DFT results

Sr2PtAg3Sn4 (P-4m2, #115)
functional: r2SCAN meta-GGA
ρλ figure of merit along the worst transport axis: 37.3 ×10⁻¹⁶ Ω m²

Rh3Bi2Te2 (P2_1/c, #14)
functional: r2SCAN meta-GGA
ρλ figure of merit along the worst transport axis: 28.9 ×10⁻¹⁶ Ω m²

Sr3Ag2Zn2 (C2/m, #12)
functional: r2SCAN meta-GGA
ρλ figure of merit along the worst transport axis: 37.3 ×10⁻¹⁶ Ω m²

TaNb3W2Mo6 (Immm, #71)
functional: r2SCAN meta-GGA
ρλ figure of merit along the worst transport axis: 10.6 ×10⁻¹⁶ Ω m²

CaRh6Se8 (R-3, #148)
functional: r2SCAN meta-GGA
ρλ figure of merit along the worst transport axis: 42.4 ×10⁻¹⁶ Ω m²

Ti4InGaN2 (P-6m2, #187)
functional: r2SCAN meta-GGA
ρλ figure of merit along the worst transport axis: 23.6 ×10⁻¹⁶ Ω m²

SrNiHfS3 (P21/m)
functional: r2SCAN meta-GGA
ρλ figure of merit along the worst transport axis: 307 ×10⁻¹⁶ Ω m²
degree of spin polarization of the current: 11 %

SrAg2In2 (Pnma, #62)
functional: r2SCAN meta-GGA
ρλ figure of merit along the worst transport axis: 31.0 ×10⁻¹⁶ Ω m²

PrAlSi2 (P-3m1, #164)
functional: r2SCAN meta-GGA
ρλ figure of merit along the worst transport axis: 94.1 ×10⁻¹⁶ Ω m²

Er2ReC2 (Pnma)
functional: r2SCAN meta-GGA
ρλ figure of merit along the worst transport axis: 32.2 ×10⁻¹⁶ Ω m²

CeMnIrSi2 (I-4m2, #119)
functional: r2SCAN meta-GGA
ρλ figure of merit along the worst transport axis: 30.4 ×10⁻¹⁶ Ω m²

CaLaY2Fe (P4/mmm)
functional: r2SCAN meta-GGA
ρλ figure of merit along the worst transport axis: 57.9 ×10⁻¹⁶ Ω m²

Fe4Ni5Rh2 (P-1, #2)
functional: r2SCAN meta-GGA
ρλ figure of merit along the worst transport axis: 13.6 ×10⁻¹⁶ Ω m²
degree of spin polarization of the current: 72 %

Y2NiRhAl4 (Amm2, #38)
functional: r2SCAN meta-GGA
ρλ figure of merit along the worst transport axis: 24.1 ×10⁻¹⁶ Ω m²

BaPtP (P-6m2, #187)
functional: r2SCAN meta-GGA
ρλ figure of merit along the worst transport axis: 124 ×10⁻¹⁶ Ω m²

Y3Ir2In4 (P-6, #174)
functional: r2SCAN meta-GGA
ρλ figure of merit along the worst transport axis: 38.6 ×10⁻¹⁶ Ω m²